{"formula": "free pair of neutral oxygen and phosphorus atoms", "case": "lowest-energy state found, with respect to the isolated atoms", "xc": "scalar-relativistic Hartree-Fock", "remark": "not checked against measurements", "pair potential V(r) at r = 0.35 Å [eV]": 831.2, "pair potential V(r) at r = 0.4 Å [eV]": 589.0, "pair potential V(r) at r = 0.45 Å [eV]": 430.9, "pair potential V(r) at r = 0.5 Å [eV]": 324.9, "pair potential V(r) at r = 0.6 Å [eV]": 199.9, "pair potential V(r) at r = 0.7 Å [eV]": 125.5}
{"formula": "free pair of neutral neon and strontium atoms", "case": "lowest-energy state found, with respect to the isolated atoms", "xc": "scalar-relativistic LDA", "remark": "not checked against measurements", "pair potential V(r) at r = 0.5 Å [eV]": 796.9, "pair potential V(r) at r = 0.6 Å [eV]": 464.3, "pair potential V(r) at r = 0.7 Å [eV]": 272.0, "pair potential V(r) at r = 0.8 Å [eV]": 163.3, "pair potential V(r) at r = 0.9 Å [eV]": 102.6, "pair potential V(r) at r = 1 Å [eV]": 67.23}
{"formula": "an isolated pair of neutral Ne and Hg atoms", "case": "lowest electronic state found, relative to the separate atoms", "xc": "scalar-relativistic CCSD(T)", "remark": "not checked against measurements", "pair potential V(r) at r = 0.25 Å [eV]": 7695.0, "pair potential V(r) at r = 0.3 Å [eV]": 4936.9, "pair potential V(r) at r = 0.35 Å [eV]": 3326.1, "pair potential V(r) at r = 0.4 Å [eV]": 2332.5, "pair potential V(r) at r = 0.45 Å [eV]": 1678.5, "pair potential V(r) at r = 0.5 Å [eV]": 1227.6}
{"formula": "an isolated pair of neutral N and Se atoms", "case": "lowest electronic state found, relative to the separate atoms", "xc": "scalar-relativistic r²SCAN", "remark": "not checked against measurements", "pair potential V(r) at r = 1.5 Å [eV]": -3.178}
{"formula": "an isolated pair of neutral Na and Ge atoms", "case": "lowest electronic state found, relative to the separate atoms", "xc": "scalar-relativistic ωB97M-V", "remark": "not checked against measurements", "pair potential V(r) at r = 1.6 Å [eV]": 5.902, "pair potential V(r) at r = 1.8 Å [eV]": 2.500, "pair potential V(r) at r = 2 Å [eV]": 0.562, "pair potential V(r) at r = 2.2 Å [eV]": -0.480, "pair potential V(r) at r = 2.4 Å [eV]": -0.983}
{"formula": "free pair of neutral helium and tin atoms", "case": "lowest-energy state found, with respect to the isolated atoms", "xc": "scalar-relativistic MP2", "remark": "not checked against measurements", "pair potential V(r) at r = 1.4 Å [eV]": 4.256, "pair potential V(r) at r = 1.5 Å [eV]": 2.898, "pair potential V(r) at r = 1.6 Å [eV]": 1.999, "pair potential V(r) at r = 1.8 Å [eV]": 0.975, "pair potential V(r) at r = 2 Å [eV]": 0.476, "pair potential V(r) at r = 2.2 Å [eV]": 0.223}
{"formula": "free pair of neutral iron and lutetium atoms", "case": "lowest-energy state found, with respect to the isolated atoms", "xc": "scalar-relativistic CCSD(T)", "remark": "not checked against measurements; less sure, as one determinant describes the pair poorly", "pair potential V(r) at r = 1.4 Å [eV]": 13.31, "pair potential V(r) at r = 1.5 Å [eV]": 7.436, "pair potential V(r) at r = 1.6 Å [eV]": 4.484, "pair potential V(r) at r = 1.8 Å [eV]": 0.957, "pair potential V(r) at r = 2 Å [eV]": -0.278}
{"formula": "free pair of neutral titanium and niobium atoms", "case": "lowest-energy state found, with respect to the isolated atoms", "xc": "scalar-relativistic LDA", "remark": "not checked against measurements", "pair potential V(r) at r = 0.25 Å [eV]": 9389.4, "pair potential V(r) at r = 0.3 Å [eV]": 6228.8, "pair potential V(r) at r = 0.35 Å [eV]": 4218.4, "pair potential V(r) at r = 0.4 Å [eV]": 2911.2, "pair potential V(r) at r = 0.45 Å [eV]": 2084.7, "pair potential V(r) at r = 0.5 Å [eV]": 1532.2}
{"formula": "free pair of neutral gallium and lutetium atoms", "case": "lowest-energy state found, with respect to the isolated atoms", "xc": "scalar-relativistic Hartree-Fock", "remark": "not checked against measurements", "pair potential V(r) at r = 1.4 Å [eV]": 31.86, "pair potential V(r) at r = 1.5 Å [eV]": 21.85, "pair potential V(r) at r = 1.6 Å [eV]": 15.19, "pair potential V(r) at r = 1.8 Å [eV]": 7.495, "pair potential V(r) at r = 2 Å [eV]": 3.283, "pair potential V(r) at r = 2.2 Å [eV]": 0.957}
{"formula": "free pair of neutral germanium and cesium atoms", "case": "lowest-energy state found, with respect to the isolated atoms", "xc": "scalar-relativistic ωB97M-V", "remark": "not checked against measurements", "pair potential V(r) at r = 2.2 Å [eV]": 1.837, "pair potential V(r) at r = 2.4 Å [eV]": 0.461, "pair potential V(r) at r = 2.6 Å [eV]": -0.424, "pair potential V(r) at r = 2.8 Å [eV]": -1.110}
{"formula": "free pair of neutral iron and selenium atoms", "case": "lowest-energy state found, with respect to the isolated atoms", "xc": "scalar-relativistic CCSD(T)", "remark": "not checked against measurements", "pair potential V(r) at r = 0.4 Å [eV]": 2772.6, "pair potential V(r) at r = 0.45 Å [eV]": 1937.5, "pair potential V(r) at r = 0.5 Å [eV]": 1401.6, "pair potential V(r) at r = 0.6 Å [eV]": 792.5, "pair potential V(r) at r = 0.7 Å [eV]": 469.7, "pair potential V(r) at r = 0.8 Å [eV]": 281.6}
{"formula": "an isolated pair of neutral H and Os atoms", "case": "lowest electronic state found, relative to the separate atoms", "xc": "scalar-relativistic CCSD(T)", "remark": "not checked against measurements", "pair potential V(r) at r = 0.2 Å [eV]": 1279.0, "pair potential V(r) at r = 0.25 Å [eV]": 776.8, "pair potential V(r) at r = 0.35 Å [eV]": 349.5, "pair potential V(r) at r = 0.4 Å [eV]": 247.9}
{"formula": "free pair of neutral phosphorus and lanthanum atoms", "case": "lowest-energy state found, with respect to the isolated atoms", "xc": "scalar-relativistic Hartree-Fock", "remark": "not checked against measurements", "pair potential V(r) at r = 0.6 Å [eV]": 880.3, "pair potential V(r) at r = 0.7 Å [eV]": 532.0, "pair potential V(r) at r = 0.8 Å [eV]": 342.2, "pair potential V(r) at r = 0.9 Å [eV]": 234.2, "pair potential V(r) at r = 1 Å [eV]": 163.1, "pair potential V(r) at r = 1.1 Å [eV]": 112.9}
{"formula": "an isolated pair of neutral Al and I atoms", "case": "lowest electronic state found, relative to the separate atoms", "xc": "scalar-relativistic Hartree-Fock", "remark": "not checked against measurements", "pair potential V(r) at r = 0.25 Å [eV]": 7390.3, "pair potential V(r) at r = 0.3 Å [eV]": 4933.8, "pair potential V(r) at r = 0.35 Å [eV]": 3430.0, "pair potential V(r) at r = 0.4 Å [eV]": 2422.6, "pair potential V(r) at r = 0.45 Å [eV]": 1756.8, "pair potential V(r) at r = 0.5 Å [eV]": 1309.7}
{"formula": "free pair of neutral boron and tantalum atoms", "case": "lowest-energy state found, with respect to the isolated atoms", "xc": "scalar-relativistic LDA", "remark": "not checked against measurements; lacks spin-orbit coupling, which matters here", "pair potential V(r) at r = 0.7 Å [eV]": 182.5, "pair potential V(r) at r = 0.8 Å [eV]": 106.5, "pair potential V(r) at r = 0.9 Å [eV]": 62.16, "pair potential V(r) at r = 1 Å [eV]": 36.53, "pair potential V(r) at r = 1.1 Å [eV]": 21.09, "pair potential V(r) at r = 1.2 Å [eV]": 11.58}
{"formula": "free pair of neutral iron and iridium atoms", "case": "lowest-energy state found, with respect to the isolated atoms", "xc": "scalar-relativistic ωB97M-V", "remark": "not checked against measurements", "pair potential V(r) at r = 0.7 Å [eV]": 720.0, "pair potential V(r) at r = 0.8 Å [eV]": 403.9, "pair potential V(r) at r = 0.9 Å [eV]": 234.1}
{"formula": "free pair of neutral fluorine and hafnium atoms", "case": "lowest-energy state found, with respect to the isolated atoms", "xc": "scalar-relativistic CCSD(T)", "remark": "not checked against measurements; lacks spin-orbit coupling, which matters here", "pair potential V(r) at r = 0.8 Å [eV]": 159.5, "pair potential V(r) at r = 0.9 Å [eV]": 92.60, "pair potential V(r) at r = 1 Å [eV]": 54.01, "pair potential V(r) at r = 1.1 Å [eV]": 30.57, "pair potential V(r) at r = 1.2 Å [eV]": 15.76, "pair potential V(r) at r = 1.3 Å [eV]": 6.281}
{"formula": "free pair of neutral strontium and bismuth atoms", "case": "lowest-energy state found, with respect to the isolated atoms", "xc": "scalar-relativistic ωB97M-V", "remark": "not checked against measurements", "pair potential V(r) at r = 0.35 Å [eV]": 10674.2, "pair potential V(r) at r = 0.4 Å [eV]": 7368.5, "pair potential V(r) at r = 0.45 Å [eV]": 5173.4, "pair potential V(r) at r = 0.5 Å [eV]": 3705.7, "pair potential V(r) at r = 0.6 Å [eV]": 2047.2, "pair potential V(r) at r = 0.7 Å [eV]": 1212.5}
{"formula": "an isolated pair of neutral Ag and La atoms", "case": "lowest electronic state found, relative to the separate atoms", "xc": "scalar-relativistic MP2", "remark": "not checked against measurements", "pair potential V(r) at r = 1.2 Å [eV]": 108.6, "pair potential V(r) at r = 1.3 Å [eV]": 69.80, "pair potential V(r) at r = 1.4 Å [eV]": 45.16, "pair potential V(r) at r = 2 Å [eV]": 2.498, "pair potential V(r) at r = 2.2 Å [eV]": -0.187, "pair potential V(r) at r = 2.4 Å [eV]": -1.396}
{"formula": "an isolated pair of neutral Cl and Tl atoms", "case": "lowest electronic state found, relative to the separate atoms", "xc": "scalar-relativistic Hartree-Fock", "remark": "not checked against measurements; lacks spin-orbit coupling, which matters here", "pair potential V(r) at r = 1.6 Å [eV]": 12.48, "pair potential V(r) at r = 1.8 Å [eV]": 3.492, "pair potential V(r) at r = 2 Å [eV]": -0.671, "pair potential V(r) at r = 2.2 Å [eV]": -2.459}
{"formula": "free pair of neutral indium and bismuth atoms", "case": "lowest-energy state found, with respect to the isolated atoms", "xc": "scalar-relativistic Hartree-Fock", "remark": "not checked against measurements; lacks spin-orbit coupling, which matters here", "pair potential V(r) at r = 2 Å [eV]": 6.423, "pair potential V(r) at r = 2.2 Å [eV]": 2.675, "pair potential V(r) at r = 2.4 Å [eV]": 0.943, "pair potential V(r) at r = 2.6 Å [eV]": 0.164}
{"formula": "free pair of neutral ruthenium and osmium atoms", "case": "lowest-energy state found, with respect to the isolated atoms", "xc": "scalar-relativistic PBE0", "remark": "not checked against measurements", "pair potential V(r) at r = 0.9 Å [eV]": 390.8, "pair potential V(r) at r = 1 Å [eV]": 232.1}
{"formula": "free pair of neutral selenium and xenon atoms", "case": "lowest-energy state found, with respect to the isolated atoms", "xc": "scalar-relativistic LDA", "remark": "not checked against measurements", "pair potential V(r) at r = 3.5 Å [eV]": -0.159}
{"formula": "free pair of neutral potassium and copper atoms", "case": "lowest-energy state found, with respect to the isolated atoms", "xc": "scalar-relativistic Hartree-Fock", "remark": "not checked against measurements", "pair potential V(r) at r = 1.8 Å [eV]": 4.086, "pair potential V(r) at r = 2 Å [eV]": 2.320, "pair potential V(r) at r = 2.2 Å [eV]": 1.299}